Calculated properties

PBEsol run on Mg3Y3IrSi2 (P-62m) finished: lowest optical phonon frequency at Γ (imaginary shown as negative) = 96.40 cm^-1, basal-plane ρe-ph at 300 K = 33.24 uOhm cm, ρph(300 K) along c = 48.97 uOhm cm, e-ph coupling constant = 0.265, electron mean free path at 300 K = 6.959 nm
HSE06 run on ScPdCuSn (F-43m) finished: lowest optical phonon frequency at Γ (imaginary shown as negative) = 100.5 cm^-1
HSE06 run on Ru2GeSn (P4/mmm) finished: lowest optical phonon frequency at Γ (imaginary shown as negative) = 117.3 cm^-1
PBEsol run on AgTaO₃ (Pm-3m) (remark: doubtful: two programs disagree under PBEsol) finished: lowest optical phonon frequency at Γ (imaginary shown as negative) = -33.20 cm^-1
r2SCAN run on AuLaO₂ (R-3m) finished: lowest optical phonon frequency at Γ (imaginary shown as negative) = 82.34 cm^-1, mean electronic dielectric constant ε∞ = 4.750, n_avg (long-wavelength limit, mean over directions) = 2.180, optical anisotropy Δn (ne − no) = -0.020
r²SCAN+rVV10 run on SrPbCu₂O₂S₂ (P3m1) finished: lowest optical phonon frequency at Γ (imaginary shown as negative) = 42.74 cm^-1
PBEsol run on Zn2SSe (Pmc21) finished: lowest optical phonon frequency at Γ (imaginary shown as negative) = 54.67 cm^-1, mean phonon thermal conductivity κph at a temperature of 300 K = 16.44 W/m-K, κl,avg (300 K, no isotope scattering) = 17.25 W/m-K
r2SCAN run on Y6C2NO3 (C2/m), at 6 GPa finished: lowest optical phonon frequency at Γ (imaginary shown as negative) = 150.0 cm^-1